Computed values

Sc$_{4}$Mg$_{3}$Au (P4/mmm, No. 123) | DFT (r2SCAN) | worst-axis resistivity scaling figure of merit ρ$_{0}$ × λ 22.1 ×10⁻¹⁶ Ω m²
Ca$_{4}$Y$_{3}$ScSe$_{8}$ (R$\bar{3}$m, No. 166) | DFT (r2SCAN) | stiffness matrix element C$_{11}$ 121 GPa | stiffness matrix element C$_{12}$ 32.2 GPa | stiffness matrix element C$_{13}$ 45.9 GPa | stiffness matrix element C$_{33}$ 108 GPa | stiffness matrix element C$_{44}$ 56.8 GPa | stiffness matrix element C$_{14}$ -19.3 GPa
La$_{4}$Bi$_{2}$N$_{2}$Se (C2/m, No. 12) | r2SCAN+rVV10 | N(E$_{F}$) 0.23 per eV per atom
SrCa$_{2}$SnBr$_{8}$ (P2/m, No. 10) | r2SCAN + spin-orbit coupling | valence-band spin splitting 0.00 meV | spin-splitting parameter α of the valence band 0.00 eV Å | CB spin splitting 0.00 meV | conduction-band spin-splitting coefficient α 0.00 eV Å
KMnPaO$_{5}$ (C2/c, No. 15) | r2SCAN+U | average manganese spin moment with its induced spin polarisation included 3 Bohr magnetons
C$_{2}$H$_{5}$N$_{11}$O$_{2}$ (P$\bar{1}$, No. 2) | hybrid DFT (HSE06) | computed band-gap energy 3.30 eV
Sc$_{2}$CoAu (P4/mmm, No. 123) | DFT (r2SCAN) | maximum integrated spin magnetization within an atomic sphere 1.47 Bohr magnetons
Ca$_{8}$Al$_{2}$Si (Immm, No. 71) | DFT (r2SCAN) | closest Ca–Si contact distance 2.99 Å | closest Ca–Al contact distance 3.32 Å | Ca–Ca nearest-neighbor distance 3.34 Å
CaLa2BiN (P4/mmm) | r2SCAN+rVV10 | width of the photon-energy range with hyperbolic dispersion 0.00 eV | mean imaginary dielectric constant ε₂ due to interband transitions at wavelengths of 800 to 2500 nm 15
IrB (P63/mmc) | DFT (r2SCAN) | absorption cross section per unit volume of a small sphere in water from 400 to 700 nm 10 μm²/μm³ | absorption cross section per unit volume of a small sphere in water from 700 to 1350 nm 5.6 μm²/μm³
RhPd$_{8}$Au$_{2}$ (C2/m, No. 12) | DFT (r2SCAN) | computed band-gap energy 0.00 eV
Ba$_{6}$IrGa (Pm, No. 6) | DFT (r2SCAN) | per-atom electron population of the occupied Ga(4p) states 2.8 | occupied Ga 4p band centre relative to E$_{F}$ -2.05 eV
Na$_{3}$Tl$_{4}$AgI$_{8}$ (R$\bar{3}$m, No. 166) | r2SCAN+rVV10 | formation energy from the elements -0.92 eV/atom
bonshtedtite (sodium iron carbonophosphate) | r2SCAN+U | shear modulus 19.0 GPa | Young's modulus of elasticity 52.4 GPa | negative ratio of transverse to axial strain 0.38 | ρ 3.07 g/cc | bulk modulus 69.9 GPa | A^U 12 [measured: density = 3.05 g/cm³ (bonshtedtite, X-ray cell)]
SrCuSbS$_{3}$ (Pbam, No. 55) | hybrid DFT (HSE06) | computed band-gap energy 2.01 eV
C$_{32}$H$_{22}$F$_{10}$N$_{2}$O$_{6}$ (P$\bar{1}$, No. 2) | r2SCAN+rVV10 | effective mass of electrons 24.00 m_0